monoclinic La$_{3}$IrPt (101) surface in C2/m | r²SCAN | specific surface energy: 0.83 J m-2
Ag3AuTe2 in I4132, (310) surface | r2SCAN+rVV10 (remark: perhaps lowered by a distortion) | specific surface energy: 0.57 J m-2